Simulation summary

Pb2ZnO2BrCl (Cm)
functional: r²SCAN+rVV10
average distance d_avg from Br to the 2 nearest atoms: 2.873 Å
average distance d_avg from Cl to the 2 nearest atoms: 2.656 Å